{"formula": "tetragonal ordered Mg0.5Zn0.5Se", "sg": "P-4m2, tetragonal", "case": "Re at the Mg position (Re_{Mg}), alloy with an ordered atomic arrangement", "xc": "HSE", "remark": "spin-orbit coupling matters here, and is left out; less sure for a partly filled d or f shell; a charge may not be stable; the host's gap may be too narrow", "(3+/2+) defect level above the top of the valence band [eV]": 0.15, "(3+/2+) defect level below the bottom of the conduction band [eV]": 2.80}
{"formula": "product complex of the gas-phase protolysis NiCp(NO) + HCl → NiCl(NO) + CpH", "case": "calculated as a singlet", "xc": "ωB97X-D3(BJ)", "remark": "spin-contaminated", "Ni–C separation for the bond that undergoes scission in the reaction [angstrom]": 2.12, "Mayer bond order of the Ni–C bond broken in the reaction": 0.92, "H–Cl separation for the bond that undergoes scission in the reaction [angstrom]": 2.82, "Mayer bond order of the H–Cl bond broken in the reaction": 0.02, "r_Ni–Cl (bond formed during the reaction) [angstrom]": 2.15, "Ni-Cl MBO (bond formed on reaction)": 0.83}
{"formula": "ordered Hf0.5Zr0.5O2", "sg": "Pc, monoclinic", "case": "La–Y complex (La_{Hf}–Y_{Zr}), polar orthorhombic phase, Hf and Zr in alternate (001) planes, charge -1, spin 1/2, about C1 symmetry, nucleus: O with 2 Hf at 2.05 to 2.12 Å and 1 Zr at 2.17 Å, 2.71 Å from the atom with the most spin", "xc": "HSE", "remark": "this charge is never the stable one; the defect's images may have set the spin's place", "isotropic hyperfine parameter a for ¹⁷O [MHz]": -5.24, "axial component of the ¹⁷O hyperfine tensor, (A∥ − A_iso)/2 [MHz]": -5.82, "¹⁷O nuclear quadrupole coupling e²Qq/h [MHz]": 1.11, "quadrupolar asymmetry parameter ηQ": 0.61, "spin density integrated over the atom's Voronoi cell [electrons]": 0.032, "s-projected spin magnetization within the atom's PAW sphere [electrons]": 0.001}
{"formula": "dangling bond of Si3≡Si• type near the Si(001)/Al2O3 interface", "case": "0.5 Å into the Si from interface 2, the lower (001) face of Si against Al2O3, total charge 0, reaction: Si-H + H2O → Si-OH + H2", "xc": "RPBE + transition-state theory with a kT/h prefactor", "remark": "one path at one site in one model; the reactants have a lower arrangement; not checked against measurements", "decadic logarithm of the forward rate constant in 1/s, corrected for zero-point energy, at 125 °C": -4.0, "decadic logarithm of the forward rate constant in 1/s, corrected for zero-point energy, at 400 °C": 3.2}
{"formula": "hydroxylated α-cristobalite SiO2(101) (single silanols, 4.9 OH/nm²)", "case": "band of the O-H stretch of hydrogen-bonded OH bonded to Si (the lower in wavenumber of 2 such; one mode per cell) at the reacting site before the step In-O-H* + HfCl4 → In-O-HfCl3* + HCl (earlier: InMe3 binds at O-H and loses Me as CH4, then H2O replaces the grafted group's Me with OH, releasing CH4 (twice)), slab model with a cell area of 1.6 nm²", "xc": "rev-vdW-DF2", "average length of the stretching bonds [angstrom]": 0.996}
{"formula": "cubic tantalum carbide (TaC)", "sg": "Fm-3m, cubic", "case": "self-supporting film (orientation (110), thickness 1.11 nm), number of atomic layers: 7, T: 300 K, transport axis: [1-10]", "xc": "RPBE on rescaled r²SCAN geometries", "remark": "not checked against measurements", "Sharvin conductance per unit width with EF shifted by -0.2 eV [G₀/nm]": 8.73, "Sharvin conductance per unit width with EF shifted by -0.1 eV [G₀/nm]": 8.42, "Sharvin conductance per unit width with EF shifted by +0.1 eV [G₀/nm]": 9.13, "Sharvin conductance per unit width with EF shifted by +0.2 eV [G₀/nm]": 9.03}
{"formula": "MoI4* + H* → MoI3* + HI* at the Si-terminated (110) facet of Mo3Si with 14.8 H per nm² already preadsorbed", "case": "periodic surface cell of 1.35 square nanometres", "xc": "r²SCAN+rVV10//rev-vdW-DF2", "remark": "the same calculation in rev-vdW-DF2 missed its lab check on clean surfaces' barriers; the layer rearranges into a higher form than its reference, and a lower one may exist; an adsorbed state may be short-lived; the barrier may be far too high, as the path may not begin at the reactant's lowest pose; only an estimate, as no saddle converged", "reaction barrier referenced to the separately adsorbed reactants [eV]": 2.66}
{"formula": "ZrO2(-111) (monoclinic, clean surface)", "case": "band of the rock of CH3 bonded to Si (the higher in wavenumber of 2 such; 3 modes per cell) at the reacting site after the step SiMe3(NMe2) → SiMe3* + NMe2*, slab model with a cell area of 1.3 nm²", "xc": "r²SCAN+rVV10", "remark": "not checked against measurements; the product may have lower forms", "infrared intensity I⊥ (per cell, field perpendicular to the surface plane) [km/mol]": 6.3}
{"formula": "corundum (alumina)", "case": "Ge–Y complex (Ge_{Al}–Y_{Al}), charge 0, spin 1/2, about C3 symmetry, nucleus: O with 4 Al at 1.86 to 2.00 Å, 4.73 Å from the atom with the most spin, mean of 3 alike", "xc": "r²SCAN on HSE06 geometries", "remark": "this charge is never the stable one; in a test radical the isotropic part was over 25% off the all-electron value", "isotropic hyperfine parameter a for ¹⁷O [MHz]": -4.66, "axial component of the ¹⁷O hyperfine tensor, (A∥ − A_iso)/2 [MHz]": -0.64}
{"formula": "Ta2O5 (amorphous, 4.7 surface OH per nm²)", "case": "Cl atom (in CH3AlCl; bonded to Al; accepting an H bond from O) of the adsorbed product of the step O-H* + AlMe2Cl → O-AlMeCl* + CH4, θ = 0.79 nm⁻²", "xc": "r²SCAN+rVV10", "remark": "one small patch, and a learned potential made the glass; the surface is metastable, as it has a lower form; the product may have lower forms", "Cl-Al bond distance [angstrom]": 2.21, "H···A distance as acceptor A in O–H···A [angstrom]": 2.31, "height above the topmost non-hydrogen atom of the adsorbate-free surface [angstrom]": 0.2}
{"formula": "wurtzite ZnO with Li on 4.17% of the cation sites and Y on 4.17% of the cation sites", "case": "stress-free, one quasi-random Zn44Li2Y2O48 cell, uniform polarization reversal through the layered hexagonal structure", "xc": "r²SCAN+rVV10", "remark": "not checked against measurements", "polarisation switching barrier [meV per formula unit]": 86.9, "energy offset of the reversed-polarization state from the starting state, without dopant migration [meV per formula unit]": -0.5, "spontaneous polarization Ps (half the switched charge along c) [μC/cm2]": 81.5}
{"formula": "hexagonal titanium (Ti)", "sg": "P63/mmc, hexagonal", "case": "substitutional Be (Be_{Ti})", "xc": "r²SCAN", "magnetic moment on the Be atom [μ_B]": 0, "minimum Be-Ti distance [angstrom]": 2.79}
{"formula": "NH2-, OH- and NH-terminated amorphous Si2N2O (1.7, 3.4 and 3.4 per nm², respectively)", "case": "O atom (in O2; bonded to O, and to Si of the surface) of reacted O3 (split into O2 (on Si) and H2NO (with NH2 from the slab, with no bond to the surface)), θ = 0.85 nm⁻²", "xc": "r²SCAN ΔSCF on r²SCAN+rVV10 geometries", "remark": "its lab check passed, but had no case like this; one small patch, and a learned potential made the glass; the surface is metastable, as it has a lower form; other products may be lower", "BE(O 1s) relative to E_vac of the surface prior to adsorption (single-line experimental calibration) [eV]": 538.03, "EB(O 1s) − EB(substrate O 1s) [eV]": 1.68, "initial-state term of ΔEB(O 1s) relative to the substrate line [eV]": 1.71, "O 1s core-level shift from the substrate line (final-state part only) [eV]": -0.03}
{"formula": "Pd2Si", "sg": "P-62m", "case": "Cr migration by the vacancy mechanism, on Pd's site, paired with a vacancy of Pd, rich limits set by the pure elements or spontaneous vacancies, ignoring other compounds", "xc": "r²SCAN", "remark": "this method missed its lab check; diffusion in real samples may be far faster", "Pd-rich activation energy for diffusion via equilibrium vacancies [eV]": 2.62, "Si-rich activation energy for diffusion via equilibrium vacancies [eV]": 1.59}
{"formula": "dissociation of adsorbed Ir(CH2CHCH2)3 into adsorbed Ir(CH2CHCH2)2(CH2CHCH) and H on CO-precovered Ir(211) (7.7 CO per nm²)", "case": "periodic surface cell of 1.82 square nanometres", "xc": "r²SCAN+rVV10//rev-vdW-DF2", "remark": "the same calculation in rev-vdW-DF2 missed its lab check on clean surfaces' barriers", "energy barrier for the surface reaction from the adsorbed initial state [eV]": 0.75, "change in transition-state energy from the clean surface, with both energies relative to the gas [eV]": 3.79}
{"formula": "amorphous In-Ga-Zn oxide (In:Ga:Zn = 1:2:1)", "case": "In atom (neighbours O at 2.08, 2.10, 2.15, 2.20, 2.36 and 2.54 Å; nearest metal Ga at 3.06 Å; 4.1 Å from the defect) at an O vacancy holding one H (charge 0; as H on metal; the missing O was bonded to 1 In, 1 Ga and 1 Zn; nearest metals Zn at 1.7 Å, Ga at 2.0 Å, In at 2.6 Å, Ga at 3.1 Å and Ga at 3.3 Å)", "xc": "HSE06 on r²SCAN geometries", "remark": "a learned potential made the glass; it may ionize in a larger cell; this form is never the stable one in HSE06", "s-projected atomic spin population (PAW sphere) [electrons]": 0.003, "p-projected spin density integrated over the atomic PAW sphere [electrons]": 0.000, "d-projected spin population within the atomic PAW sphere [electrons]": 0.000}
{"formula": "cubic ordered Ga0.25Al0.75P", "sg": "P-43m, cubic", "case": "Ir at the Al position (Ir_{Al}), alloy with an ordered atomic arrangement", "xc": "r²SCAN with HSE06 band edges", "remark": "such peaks were too low in GaN", "PL band maximum ħω_max for radiative capture of a CBM electron in charge state +1 [eV]": 1.10}
{"formula": "amorphous 5:1:6 indium-gallium-zinc oxide", "case": "In atom (bonded to 5 O at 2.03 to 2.25 Å), melt-quench model no. 6, without defects", "xc": "r²SCAN", "remark": "such values missed their lab check, which had only other elements; a learned potential made the glass", "C_Q(¹¹⁵In) [MHz]": -206, "ηQ": 0.81}
{"formula": "HCO(ads) on F-precovered Ru(0001) with an F areal density of 11.8 × 10^14 cm⁻²", "case": "periodic surface cell of 1.02 square nanometres", "xc": "r²SCAN+rVV10//rev-vdW-DF2", "remark": "the same calculation in rev-vdW-DF2 missed its lab check on clean surfaces; an adsorbed state may be short-lived", "weakening of adsorption relative to the clean surface (positive if weaker) [eV]": 0.90}
{"formula": "the gas-phase dissociative electron attachment e⁻ + YH(tBu)2 → YH(tBu)⁻ (rearranged) + tBu", "xc": "PBE0-D3(BJ)//ωB97X-D3(BJ)", "remark": "not checked against measurements", "0 K thermochemical threshold energy [eV]": 1.66}
{"formula": "thermal ALD of Cu on Cu(111) using Cu(dmap)2 followed by CH3CH2OH", "case": "doses: 10 Pa for 2 s then 100 Pa for 10 s, with 5 s purges, dmap: 1-dimethylamino-2-propoxide", "xc": "a mean-field microkinetic model on r²SCAN+rVV10//rev-vdW-DF2 (worse than guessing on published processes)", "remark": "this model missed its lab check; deposition by the precursor itself is probably false at low temperatures; the precursor already loosens a ligand as it lands; the model has no sink for the precursor's carbon, so any that stays limits growth; unlimited, CVD-like growth from an endless supply of gas, with solid C favoured", "net areal density of Cu atoms added per cycle at 400 °C [atoms/nm²]": 120000}
{"formula": "amorphous In-Zn oxide (In:Zn = 2:1)", "case": "In atom (bonded to 6 O at 2.08 to 2.42 Å), defect-free, quenched sample 5", "xc": "HSE06 on r²SCAN geometries", "remark": "such values missed their lab check, which had only other elements; a learned potential made the glass", "C_Q(¹¹⁵In) [MHz]": -166}
{"formula": "amorphous 5:1:3 indium-gallium-zinc oxide", "case": "O atom (bonded to 3 In; 3.80 Å from the defect) at an O vacancy with one H 3.0 Å away (charge -1; as H on metal; the missing O was bonded to 1 Ga and 2 Zn; the metals nearest to the vacant site are Ga at 1.6 Å, Zn at 1.7 Å, Zn at 2.0 Å, Zn at 3.0 Å and Zn at 3.2 Å)", "xc": "HSE06 on r²SCAN geometries", "remark": "such values missed their lab check; a learned potential made the glass; it may ionize in a larger cell; metals trap two of the electrons, and in HSE06 such forms are almost never as stable as charge +1", "¹⁷O QCC (C_Q) [MHz]": 5.23}
{"formula": "aqueous H2O2–F⁻ oxidation of the Si–Si bond of SiHF2–SiH3 as a molecular model of silicon", "case": "nonconcerted oxidation, 3 additional explicit H₂O, 1 M preformed etchant complex", "xc": "r²SCAN-D4/SMD//B3LYP-D4", "remark": "this method missed its lab check", "maximum Gibbs energy rise from the reactants or any on- or off-path minimum to a later transition state at 25 °C [kJ mol⁻¹]": 36.6, "log10 of the pseudo-first-order Eyring rate constant per bond in s⁻¹ at 25 °C and 1 mol/L preassociated etchant": 6.4}
{"formula": "Si(100)-(2×1), with one H on each dimer atom", "case": "reaction Si-H* + Al(OMe)3 → Si-Al(OMe)2* + MeOH (ligand exchange on a hydrogen-ended surface), 1.18 nm² cell", "xc": "r²SCAN+rVV10", "remark": "not checked against measurements", "E_act (adsorbed reactants → TS) [eV]": 0.89, "TS energy relative to isolated reactants [eV]": 0.27, "back-reaction barrier from the surface-bound products [eV]": 0.88, "overall Ea (max. rise from any state to a later state, incl. desorption) [eV]": 1.27}
{"formula": "Sn substituting for Si at the (131) twin boundary in C54 TiSi2", "case": "substituting for Si 0.5 Å from the boundary plane, one solute atom per 0.73 nm², with a the shortest axis and c the longest", "xc": "r²SCAN", "remark": "not checked against measurements", "segregation energy from substitutional solution in the TiSi2 bulk (negative when the solute is bound) [eV]": -0.11}
{"formula": "amorphous In-Ga-Zn oxide (In:Ga:Zn = 1:1:2)", "case": "O atom (of a hydroxyl; neighbours Zn at 2.10 Å (which has 4 O), Zn at 2.13 Å (4 O), In at 2.19 Å (5 O); H at 0.989 Å; 0.99 Å from the defect) at interstitial H (charge -1; as a hydroxyl; nearest metals Zn at 2.5 Å, Zn at 2.6 Å, Ga at 2.7 Å, In at 2.9 Å and Zn at 3.0 Å)", "xc": "LAK ΔSCF on r²SCAN geometries", "remark": "a learned potential made the glass; metals trap two of the electrons, and in HSE06 such forms are almost never as stable as charge +1; includes a lasting rearrangement of the glass; without the cell's charged background, about 0.2 eV higher per unit of positive charge", "O 1s core-level shift (CLS) from the mean O binding energy in the pristine film [eV]": 1.11}
{"formula": "In-Zn-O in the amorphous phase (In:Zn at. ratio 1:3)", "case": "In atom (bonded to 5 O; 2.45 Å from the defect) at interstitial H (charge -1; as a hydroxyl; nearest metals In at 2.4 Å, In at 2.5 Å, Zn at 2.6 Å, Zn at 2.8 Å and In at 3.0 Å)", "xc": "LAK on r²SCAN geometries", "remark": "such values missed their lab check, which had only other elements; a learned potential made the glass; it may ionize in a larger cell; metals trap two of the electrons, and in HSE06 such forms are almost never as stable as charge +1", "C_Q(¹¹⁵In) [MHz]": -163}
{"formula": "Al(CH3CH(CH2)CH3)3I adsorbed on Al/Cu-terminated θ-CuAl2(101)", "xc": "rev-vdW-DF2", "net adsorbate charge (Bader partitioning of the electron density) [e]": -0.74, "change in work function due to adsorption of one adsorbate per 1.88 nm² [eV]": -0.01, "highest-frequency harmonic mode of the adsorbate [1/cm]": 3006}
{"formula": "m-hafnium oxide", "case": "N–Sc complex (N_{O}–Sc_{Hf}), lowest-energy configuration for each charge state", "xc": "DD-r²SCAN", "remark": "the spin is unsure; not checked against measurements", "lowest principal value of the force dipole tensor at defect charge q = +2, Fermi level at the top of the valence band (positive when it dilates the crystal) [eV]": -4.5, "median eigenvalue of Pij for q = +2 and EF = Ev (positive = lattice expansion) [eV]": 1.1, "most positive principal value of the elastic dipole tensor for charge state +2, Fermi level pinned at the VBM (positive for an expansive defect) [eV]": 9.8}
{"formula": "zincblende gallium arsenide", "case": "Ga–Si complex (Ga_{As}–Si_{As}), charge +1, spin 1, about Cs symmetry, nucleus: As with 4 Ga at 2.43 to 2.47 Å, 4.11 Å from the atom with the most spin, mean of 2 alike", "xc": "PBEsol on HSE06 geometries", "remark": "the ground state is unsure; a mean over unlike nuclei or directions; not a gapped ground state in this method; the isotropic part lacks core polarization; in a test radical the isotropic part was over 25% off the all-electron value", "⁷⁵As isotropic hyperfine coupling constant a_iso [MHz]": 10.8, "b(⁷⁵As) (anisotropic hf term, A∥ = a + 2b) [MHz]": 8.33}
{"formula": "Zr(CH3O)(MeCp)(CH3) adsorbed on Si-terminated ZrSi2(021) (axes c < a < b)", "xc": "rev-vdW-DF2", "remark": "this method missed its lab check", "E_f (vs. Zr(s), CH4(g), H2O(g), H2(g)) [eV]": 3.64}